Simulation summary

Sr2Ti2As2OF2 in I4/mmm, tetragonal was studied in LDA+SOC, where its calculated band gap equals 0.0 eV.
ordered ZnTe0.5Se0.5 in P-4m2, tetragonal was studied in GW (G0W0 from PBE), where its calculated band gap equals 1.6 eV. As measured, ZnTe0.5Se0.5 (alloy, F-43m) has a band gap of 2.3 eV.
Ba2TiSnO6 in P4/mmm was studied in HSEsol, where its calculated band gap equals 3.2 eV.
C (carbon) in Fd-3m, cubic was studied in HSE06, where its calculated band gap equals 5.4 eV. Measurements on it find a band gap of 5.4 eV (diamond, 300 K).
Within PBE, Co3InN in Pm-3m, cubic (no spin) is found to have a calculated band gap of 0.0 eV.
Within PBEsol, Co3Ni4Cu3 in P3m1, trigonal (-3% biaxial strain in the (0001) plane) is found to have a calculated band gap of 0.0 eV.
Pb3C2Ge in P3m1 (at 3 GPa) was studied in WC, where its calculated band gap equals 0.0 eV.
An ultrathin sheet of WReS3Se (+3% uniaxial strain in its plane, at right angles to a shortest lattice vector) was studied in MS2, where its calculated band gap equals 0.0 eV.